Simulation summary

Compound	Space group	System	Method	Remark	Highest zone-center phonon frequency [cm⁻¹]
B19 TiPt	Pmma	+2.25% shear strain between [100] and [010]	hybrid DFT (HSE06)	without LO-TO splitting	261